Computed values

Q: What does r2SCAN+rVV10 give for Na3VO2(HIO6)·5H2O (P-1, #2)?
A: The conduction-band effective mass at 15° from the normal to the (001) plane is 14 m_e.

Q: What does DFT-r2SCAN give for MgK3H5 (I4/mcm, #140)?
A: The me* in the ab plane is 1.1 m_e and the me*[001] is 0.61 m_e.